First-principles data

With r²SCAN+rVV10, we obtain for Ca9(HTe)(OH)17 [R3m] a net spin moment of 0.00 μB per atom.
Calculations on PtSi [P212121] with r2SCAN meta-GGA yield a calculated density of 12.24 g cm⁻³, a formation energy ΔE_cp relative to the most competing phases of -33 meV/atom, a cohesive energy E_c of 5.87 eV per atom and a density of states at the Fermi level of 0.23 per eV per atom. When PtSi (MnP type, Pnma) is measured, the density is 12.394 g/cm³ (X-ray density).